Compound	Symmetry	Functional	Energy of formation [eV per atom]	observed
MgNi₂Ga₃	Cmcm, no. 63	DFT-r2SCAN	-0.31	-
IrPtAl₂	P4/mmm, no. 123	DFT-r2SCAN	-0.98	-
PH₄Cl	P4/nmm, no. 129	r²SCAN+rVV10	-0.32	PH4Cl (phase not stated): formation enthalpy -34.7 kcal/mol (relative to white phosphorus)
NaPu(HF₂)₂F₂	P2₁/c, no. 14	DFT-r2SCAN	-2.90	-
Au₃Zn [R1]	-	DFT-r2SCAN	-0.15	-
VO₂	P1, no. 1	r²SCAN+U	-2.43	VO2 (monoclinic, P21/c): formation enthalpy -718 kJ/mol (298 K)
Sc2MgN	Cmcm	DFT-r2SCAN	-1.06	-
Sc3Hf2Co2	C2/m	DFT-r2SCAN	-0.13	-
LiTl₂MnCl₆	P3̄m1, no. 164	r²SCAN+U+rVV10	-1.40	-
EuTiO3	Pm-3m	DFT-r2SCAN	-3.45	-
Sr₂BiGaTe₅	Cmc2₁, no. 36	r²SCAN+rVV10	-1.08	-
InTeI	P2₁/c, no. 14	r²SCAN+rVV10	-0.53	-
Sr₂Pt₂In₃	C2/m, no. 12	DFT-r2SCAN	-0.78	-
HfZrBi	P4/nmm	DFT-r2SCAN	-0.28	-
Y₄Se₇	P4̄2m, no. 111	DFT-r2SCAN	-1.96	-
Pt₂AuIn	Pmmm, no. 47	DFT-r2SCAN	-0.31	-
AcTcO₄F₂	P1, no. 1	DFT-r2SCAN	-2.76	-
Co₂FeGeO₆	R3, no. 146	r²SCAN+U	-1.55	-
InCr₂V₂Te₈	Imm2, no. 44	r²SCAN+rVV10	-0.46	-
Pd₆CuSe₂	Fmmm, no. 69	DFT-r2SCAN	-0.12	-
CoSbO₂Br	P2₁/m, no. 11	r²SCAN+U+rVV10	-1.18	-
EuSn2P2	R-3m	r²SCAN+rVV10	-0.65	-
NbGaAl₂	I4̄m2, no. 119	DFT-r2SCAN	-0.44	-
SmAu₂In	Fm3̄m, no. 225	DFT-r2SCAN	-0.78	-